DFT results

crystal & symmetry & system & functional & remark & result \\
\hline
wurtzite GaN & P6$_3$mc & substitutional tin impurity at the gallium site complexed with a substitutional beryllium impurity at the gallium site, net charge 0 e & r²SCAN & such values missed their lab check, which had only other elements & initial-state Ga 2p BE shift vs. the perfect crystal (avg. of 2 atoms, 3.5 Å from defect center) -0.13 eV; initial-state Ga 2p core-level binding energy shift relative to the pristine crystal for an atom 3.9 Å from the defect center -0.08 eV; initial-state Ga 2p BE shift vs. the perfect crystal (avg. of 2 atoms, 4.1 Å from defect center) -0.16 eV; initial-state Ga 2p BE shift vs. the perfect crystal (avg. of 2 atoms, 4.5 Å from defect center) -0.17 eV; initial-state Ga 2p core-level binding energy shift relative to the pristine crystal for an atom 4.7 Å from the defect center 0.17 eV \\
β-Ga2O3 & C2/m & In on Ga's site next to interstitial H, charge +1, on the Ga site with 6 O at 1.94 to 2.07 Å & r²SCAN & such values missed their lab check, which had only other elements & initial-state Ga 2p core-level binding energy shift relative to the pristine crystal for an atom 2.4 Å from the defect center 0.63 eV; initial-state Ga 2p core-level binding energy shift relative to the pristine crystal for an atom 2.6 Å from the defect center 0.80 eV; initial-state Ga 2p core-level binding energy shift relative to the pristine crystal for an atom 3.3 Å from the defect center 0.42 eV; initial-state Ga 2p core-level binding energy shift relative to the pristine crystal for an atom 3.7 Å from the defect center 0.40 eV \\
ZB GaAs & - & substitutional silicon impurity at the gallium site complexed with a substitutional magnesium impurity at the gallium site, net charge 0 e & r²SCAN & such values missed their lab check, which had only other elements; one k-point can split like atoms by about 0.3 eV & initial-state Ga 2p BE shift vs. the perfect crystal (avg. of 4 atoms, 3.5 Å from defect center) 0.03 eV; initial-state Ga 2p BE shift vs. the perfect crystal (avg. of 2 atoms, 5.3 Å from defect center) 0.15 eV; initial-state Ga 2p core-level binding energy shift relative to the pristine crystal for an atom 6.0 Å from the defect center 0.10 eV \\